Simulation summary

crystal  space group  theory  mass per unit volume [g/cc]  energy relative to the most stable decomposition products [meV per atom]  cohesive energy of the solid [eV/atom]
tetragonal Pd<sub>2</sub>SI<sub>2</sub>  I4<sub>1</sub>/amd  r²SCAN  5.42  15  3.08